formula	symmetry	functional	net spin moment [μB per atom]
tetragonal BiCO₂I₃	P4mm	r²SCAN+D4	0.00
tetragonal zinc carbodiimide	P4₂/mmc	DFT-HSE06	0.00
Y4HgTe3	Cmmm	r²SCAN+rVV10	0.00
rhombohedral BaTa₂O₃(AsO₄)₂	R3̄m	DFT-r2SCAN	0.00
trigonal AlSbI	P3̄m1	rev-vdW-DF2	0.00
Na2InPb	Pmmm	r²SCAN+rVV10	0.00
hexagonal ScTaS₂	P6̄m2	DFT-r2SCAN	0.00
hexagonal BaRh₃Be₂	P6/mmm	DFT-PBE	0.00
orthorhombic CsRuHgAs	Cmce	DFT-r2SCAN	0.00
monoclinic Ba₈CaTe₃O₁₈	C2/c	DFT-r2SCAN	0.00
cubic CoNi₃Be₄	Im3̄m	DFT-r2SCAN	0.00
chalcopyrite copper indium disulfide	I4̄2d	r²SCAN+rVV10	0.00
orthorhombic NaSi₂N₃	Imm2	DFT-HSE06	0.00
tetragonal WGeSi	I4mm	DFT-r2SCAN	0.00
NaSi3BO8	P-1	DFT-r2SCAN	0.00
ZnGe2Se3	R3m	r²SCAN+rVV10	0.00